formula & space group & case & functional & remark & result & experiment \\
\hline
γ-titanium aluminide & No. 123 & (110) slab & r2SCAN & - & surface energy σ 1.8 J m⁻² & - \\
Sr3Al2O6 & R3c & - & r2SCAN & - & mean atomic volume 15 Å3/atom & - \\
Pt3Ge & No. 140 & - & r2SCAN & - & volumetric mass density 17.88 g cm⁻³; formation energy ΔE_cp relative to the most competing phases 13 meV/atom; E_coh per atom 5.54 eV/atom; density of states at the Fermi level 0.17 per eV per atom & - \\
Mg8SnGe7As12P4 & No. 1 & - & r2SCANh & - & formation enthalpy -0.4 eV/atom & - \\
α-tetraphosphorus trisulfide diiodide & - & - & r2SCAN+rVV10 & - & bulk elastic modulus 10 GPa & - \\
Ba2GeSe4 & P21/m & - & HSE06 & - & calculated direct gap E_g^dir 2.35 eV & - \\
ZnGeAsP & No. 24 & start: r²SCAN & GW (G0W0@r2SCAN) & - & calculated bandgap 1.7 eV & - \\
LaMo2SbO9 & No. 15 & - & HSE06 & - & calculated direct gap E_g^dir 4.37 eV & - \\
BaGa2SiSe6 & No. 1 & - & r2SCAN & - & shear modulus μ 16 GPa; elastic modulus (E) 40 GPa & - \\
sodium dimolybdate & No. 2 & - & r2SCAN & - & formation enthalpy -2.2 eV/atom & Na2Mo2O7 (orthorhombic, Cmce): formation enthalpy = -2361 kJ/mol (298 K) \\
AlVO3 & No. 148 & - & HSE06, of the electrons alone, at long wavelengths & - & index of refraction (n) 2.043; Δn 0.099 & - \\
double perovskite Sr2ZnUO6 & - & - & HSE06 & - & electron complexity factor (HSE06) 0.0; smallest HSE06-calculated vertical energy difference between the electron band and the next band near the CB edge 0.00 eV; assured electron complexity factor (HSE06) 0.0; assured m*_DOS,e (HSE06) 14.23 m_e; smallest HSE06 direct gap between the first and second conduction bands near the band edge (up to 5 eV) 0.00 eV & - \\
YTa3N6 & No. 11 & - & LDA & - & volumetric mass density 10.86 g cm⁻³; formation energy ΔE_cp relative to the most competing phases 55 meV/atom & - \\
Ba2HfO4 & I4/mmm & - & HSE06 & - & calculated direct gap E_g^dir 5.05 eV & - \\
ScSF & Pmmn & - & optB86b-vdW & - & formation enthalpy -2.9 eV/atom & - \\
Ta2CoB2 & No. 127 & - & r2SCAN & the magnetic order is undecided & maximum on-site magnetic moment 1.63 μ_B; J_s 0.00 T; absolute spin polarisation at the Fermi level 0.00 %; energy gain of the FM state over the most stable alternative spin configuration -1 meV per magnetic atom & - \\
MnCo8 & No. 139 & - & r2SCAN, from the Fermi surface & - & mean intraband plasma frequency 6.14 eV & - \\
Ag3CuS2 & No. 88 & - & r2SCAN & - & electron effective mass m* 0.45 m_e & - \\
Th2Tl & I4/mcm & - & PBEsol & - & formation enthalpy -0.1 eV/atom & - \\
YZr2Sn & No. 63 & - & r2SCAN & - & mean atomic volume 26 Å3/atom & - \\
platinum diselenide & No. 166 & neutral vacancy on the Se sublattice (V_Se), Se-rich regime & r2SCAN+rVV10 & - & ΔE_f 2.2 eV & - \\
LiPd6As & No. 139 & - & r2SCAN & - & net magnetic moment μ 0.0 μ_B/atom & - \\
VNiGe & No. 62 & (101) slab & r2SCAN & - & surface energy σ 2.0 J m⁻² & - \\
MgCdZn2Te4 & No. 82 & - & HSE06 & - & calculated direct gap E_g^dir 2.23 eV & - \\